Computed values

Within PBEsol, In4Al2P5As (P3m1) is found to have a ΔE_f of -0.29 eV atom⁻¹.